According to r²SCAN, Ni2 Pd1 Pt1 [P4/mmm] (on the lattice of FePtNi2) has a N(E) within ~0.2 eV of EF of 1.157 states/eV per atom, a Fermi velocity averaged over the Fermi surface of 3.285 10⁵ m/s, a spin polarisation near the Fermi level of -69.26 % and a maximum site-projected spin moment of 0.881 Bohr magnetons.